freestanding (001)-oriented monoclinic ZrO2 (P21/c) thin film with a thickness of 6 cation layers, 2x1 cell, bare film, La-doped at 2 Zr sites with 1 O vacancy, cell area 54 Å², dopants in the 2nd cation layer by PBEsol on r²SCAN+rVV10 geometries (remark: the same calculation in r2SCAN+rVV10 missed its lab check; includes a lasting rearrangement of the host; the doped film is only metastable with the dopants in the middle) -> E_seg(La) relative to mid-slab sites (negative if the segregated site is preferred) -0.614 eV per La
free-standing wurtzite (P6_3mc) AlN(0001) slab with 7 cation layers, 2×2 periodicity with 3 × (OH⁻ on the positive-polarization face + H⁺ on the negative-polarization face), La_Al doping of 1 per 33 Å² cell in the outermost cation layer at the positive-polarization face by r²SCAN on r²SCAN+rVV10 geometries (remark: the same calculation in r2SCAN+rVV10 missed its lab check; includes a lasting rearrangement of the host) -> E_seg(La) relative to mid-slab sites (negative if the segregated site is preferred) -5.646 eV per La
freestanding (111)-oriented monoclinic HfO2 (P21/c) thin film with a thickness of 6 cation layers, bare, La_Hf (1) with H_i (1) per 49 Å² cell, both in the first subsurface cation layer by LDA on r²SCAN+rVV10 geometries (remark: the same calculation in r2SCAN+rVV10 missed its lab check) -> E_seg(La) relative to mid-slab sites (negative if the segregated site is preferred) -0.905 eV per La
a free-standing (001) film of 6 cation layers cut from monoclinic (P21/c) Hf0.5Zr0.5O2, Hf and Zr in alternate planes, 2×1 cell, bare, doped with 2 La for Hf and 1 O vacancy per 53 Å² cell, dopants in the outermost cation layer at the face with the lower vacuum level before doping by r²SCAN+rVV10 (remark: this method missed its lab check; includes a lasting rearrangement of the host) -> E_seg(La) relative to mid-slab sites (negative if the segregated site is preferred) -1.304 eV per La